Computed values

a-InGaZnO4 cooled at a rate of 3 × 10¹² K/s, In atom (with a share of the trapped electrons; neighbours O at 2.10, 2.25, 2.42 and 2.45 Å; nearest metal Ga at 2.66 Å; 3.48 Å from the defect) at interstitial H (charge -1; as a hydroxyl; nearest metals Ga at 2.4 Å, Zn at 2.5 Å, Zn at 2.9 Å, Zn at 2.9 Å and Ga at 3.1 Å); HSE06 on r²SCAN geometries (remark: such values missed their lab check, which had only other elements; a learned potential made the glass; metals trap two of the electrons, and in HSE06 such forms are almost never as stable as charge +1); C_Q (e²qQ/h) of ¹¹⁵In: -373 MHz; electric-field-gradient (EFG) asymmetry η: 0.72